Simulation summary

cubic Pb<sub>2</sub>SeTe (space group No. 227) was studied in LDA (remark: doubtful: it includes the strain energy of another functional's geometry), where its E − E(Imma ordering) equals -15.09 meV per atom.